Simulation summary

fluorinated monoclinic HfO2(-111), with 18.3 F per nm², Co atom (bonded to 7 C) of intact adsorbed CoCp(CO)2, coverage 0.76 per nm²
functional: r2SCAN ΔSCF on r2SCAN+rVV10 geometries
remark: not checked against measurements; the surface is metastable, as it has a lower form; a bond of the surface opens; less sure for a transition metal in a compound
Co 2p3/2 CLS vs. Co bonded to 7 C in the free CoCp(CO)2 molecule: 0.43 eV
initial-state part of the Co 2p3/2 shift (relative to Co bonded to 7 C in gaseous CoCp(CO)2): 1.42 eV
final-state (screening) part of the Co 2p3/2 shift (relative to Co bonded to 7 C in gaseous CoCp(CO)2): -0.99 eV

bare ZrN(100), ordered monolayer of the carboxylic acid C19H38O2 (R-COOH → RCOO* + ½ H2, R = octadecyl)
functional: BEEF-vdW on rev-vdW-DF2 geometries
remark: this kind of calculation missed its lab check
packing density with the lowest energy per molecule among 3.18, 3.82 and 4.77: 3.82 molecules/nm²

single W adatom at a square-microfacet (A-type) step on the Rh(111) surface
functional: transition-state theory on RPBE with PBEsol's prefactor
remark: the same calculation in r2SCAN+rVV10 missed its lab check on barriers; the adatom is metastable, as it's lower once it enters or rearranges the surface
hop frequency per pathway along the bottom of the step at 25 °C: 0.010 s⁻¹
hop frequency per pathway along the bottom of the step at 100 °C: 8.2 s⁻¹
hop frequency per pathway along the bottom of the step at 250 °C: 17000 s⁻¹
hop frequency per pathway along the bottom of the step at 400 °C: 1.2e+06 s⁻¹

gas-phase dissociation Pt(CO)3(CNMe) → Pt(CO)2(CNMe) + CO, CNMe: methyl isocyanide
functional: B2GP-PLYP-D3(BJ)//ωB97X-D3(BJ)
remark: not checked against measurements
bond dissociation energy (BDE) at 0 K: 0.73 eV

interstitial H at the coincidence interface of tetragonal MoSi2(110) with O-terminated α-quartz SiO2(0001), solute coverage 1 atom per 1.59 nm², 9:7 coincidence cell, 19° rotation, SiO$_{2}$ strained 4.4% and 4%
functional: r2SCAN meta-GGA
remark: not checked against measurements; an idealized interface, with no sites tried inside the SiO2; the partner has distorted
segregation energy at the most stable site, relative to an interstitial site in bulk MoSi$_{2}$ (negative = favourable): -1.89 eV

the reactant complex of the gas-phase ligand exchange WH2Cp2 + Al(N(CH3)2)3 → WH(N(CH3)2)Cp2 + AlH(N(CH3)2)2, singlet
functional: ωB97M-V//ωB97X-D3(BJ)
remark: not checked against measurements
H − H(separated reactants) at 298 K: -63.0 kJ/mol

amorphous ternary oxide containing indium and gallium in a mole ratio of 1 to 2, O atom (bonded to 1 In and 2 Ga; 2.56 Å from the defect) at an O vacancy (charge 0; the missing O was bonded to 1 In and 2 Ga; nearest metals Ga at 1.6 Å, In at 1.7 Å, Ga at 1.9 Å, Ga at 3.0 Å and Ga at 3.4 Å)
functional: r2SCAN meta-GGA
remark: such values missed their lab check; a learned potential made the glass
¹⁷O quadrupole coupling constant (C_Q): 4.73 MHz
asymmetry η$_{Q}$ of the quadrupole coupling tensor: 0.67

HF + Si(OH)$_{3}$(Si(SiH$_{3}$)$_{3}$) → SiF(OH)$_{3}$ + SiH(SiH$_{3}$)$_{3}$ (in water), solutes in molecular (undissociated) form, 1 M in pure water, implicit solvation only
functional: ωB97M-V/SMD//B3LYP-D4
remark: checked against only a few measurements; the continuum hydrates HF too weakly
reaction Gibbs energy Δ$_{r}$G at 25 °C: -147.4 kJ/mol
reaction energy (electronic, no ZPE or thermal corrections): -132.7 kJ/mol

nitrogen substituting for oxygen near the interface of amorphous HfO$_{2}$ on amorphous InGaZn$_{4}$O$_{7}$, site in the amorphous InGaZn$_{4}$O$_{7}$ film, 6.5 Å off interface 2, bonds to 1 gallium, 1 indium and 2 zinc
functional: TASK
remark: one site in one model; a metastable level in HSE06; the glass itself may hold the carrier; includes a wider rearrangement of the stack; not converged with the cell's size; the same calculation in HSE06 missed its lab check
defect level (+2/+1) above E$_{V}$ of a-InGaZn$_{4}$O$_{7}$: 1.27 eV

amorphous ternary oxide containing gallium and zinc in a mole ratio of 2 to 1, Zn atom (bonded to 3 O; to 4 O without the defect; 2.57 Å from the defect) at an O vacancy with one H 2.8 Å away (charge -1; as H on metal; the missing O was bonded to 2 Ga and 1 Zn; the metals nearest to the vacant site are Ga at 1.5 Å, Ga at 1.5 Å, Zn at 2.6 Å, Ga at 3.5 Å and Zn at 3.5 Å)
functional: r2SCAN meta-GGA
remark: such values missed their lab check; a learned potential made the glass; metals trap two of the electrons
⁶⁷Zn NMR quadrupolar coupling parameter C_Q: 51.3 MHz
asymmetry η$_{Q}$ of the quadrupole coupling tensor: 0.13

alpha-Al2O3 (R-3c), Li on Al's site, net spin 1 μB at charge -1 and 0 μB at charge -2
functional: DD-r2SCAN
remark: such values missed their lab check
photon energy of vertical emission on electron capture at charge -1, if radiative: 5.90 eV
vertical absorption energy for exciting an electron from the defect at charge -2 to the conduction band: 9.17 eV
E$_{em}$^vert (h⁺ capture, initial q = -2): 0.98 eV
vertical photoionisation energy for hole release from charge state -1: 4.25 eV

one Na adatom on freestanding perfect 1H-WSe$_{2}$ monolayer with the in-plane lattice expanded by 2% biaxially, adatom at its binding site
functional: r2SCAN+rVV10
net atomic charge of Na from Bader analysis: 0.90 e
closest Na–Se distance: 2.86 Å